According to PBEsol, the band of the O-H stretch of hydrogen-bonded OH bonded to Si (the higher in wavenumber of 2 such; one mode per cell) at the reacting site before the step O-H* + SiMe3(NC4H8) → O-SiMe2(NC4H8)* + CH4 on a-SiO2 surface at a coverage of 4.1 OH/nm² (slab model with a cell area of 1.5 nm²) (remark: not checked against measurements; one small patch, and a learned potential made the glass) has an infrared band strength per cell for out-of-plane polarisation of 1.4 km/mol.